First-principles data

reaction Rh(C2H4)(Cp)* → Rh(C2H4)* + (Cp)* on Al/Rh-terminated RhAl(110) by harmonic transition-state theory on RPBE//rev-vdW-DF2 → 200 °C forward rate constant, log10(k/s⁻¹) 11.2, 300 °C forward rate constant, log10(k/s⁻¹) 11.6, 400 °C forward rate constant, log10(k/s⁻¹) 12.0, log10 of the reverse rate constant in s⁻¹ at 300 °C, per site at unit coverages 8.9
[TiF4(H2O)2] dissolved in water, octahedral, S = 0 by B3LYP-D4/C-PCM with no outer waters → highest vibrational wavenumber in the harmonic approximation 3819 1/cm
gaseous RuO, name: ruthenium monoxide by ωB97M-V//ωB97X-D3(BJ) → Ru 5s character of the excess-electron orbital in the relaxed anion 80 %, Ru 4d character of the excess-electron orbital in the relaxed anion 11 %, added-electron orbital character not attributable to occupied free-atom shells (geometry-optimized anion) 6 %, root-mean-square orbital radius r_rms of the excess electron (relaxed anion) 2.2 Å
bare (0001) face of ruthenium, reaction HexSH → C6H13S* + H* (by C-H scission; HexSH = hexanethiol), 1.01 nm² supercell, gas pressure 10 Pa by transition-state theory on optB88-vdW//r2SCAN+rVV10 (remark: r2SCAN+rVV10 missed its lab check on sticking probabilities; a lower path may exist; with estimated vibrations) → log10(k/s⁻¹) from the adsorbed state at 250 °C 5.6
amorphous InGaZnO4, O atom (bonded to 1 In, 1 Ga and 2 Zn; 3.21 Å from the defect) at interstitial H (charge +1; as a hydroxyl; nearest metals Ga at 2.4 Å, Ga at 2.5 Å, Zn at 2.7 Å, Ga at 3.0 Å and Ga at 3.1 Å) by r2SCAN meta-GGA (remark: such values missed their lab check; a learned potential made the glass) → ¹⁷O quadrupole coupling C_Q (eQV_zz/h) -3.03 MHz, electric field gradient asymmetry parameter 0.75
electron-impact ion-pair formation from gas-phase TaH2F3 giving TaHF3⁺ and H⁻ by r2SCAN-D4//ωB97X-D3(BJ) (remark: not checked against measurements) → thermochemical onset at 0 K 9.75 eV
initially bare Ge(100), with buckled dimers (p(2×2)), after adsorbing 3.1 HCl per nm², 1.28 nm² cell by r2SCAN+rVV10 (remark: from a provisional projection) → initial-state average ICOHP of the back bonds to Ge left unbroken, for surface Ge that gains 1 added Cl neighbors -4.59 eV, avg. ICOHP (Ge–Ge back bonds, intact), after modification, surface Ge bound to 1 added Cl -5.04 eV
vacuum-separated ZrO2 (-111) slab containing 6 cation layers and constructed from the monoclinic structure (space group P21/c), 2 Zr replaced by Al in the middle of the film, with 1 O vacancy, per 44 Å² cell, no adsorbates by r2SCAN+rVV10 (remark: not checked against measurements; the doped film is only metastable) → reaction energy for Al doping from corundum with monoclinic ZrO2 as the by-product 1.571 eV per Al, absolute difference in vacuum-level step between the doped and undoped films 0.05 eV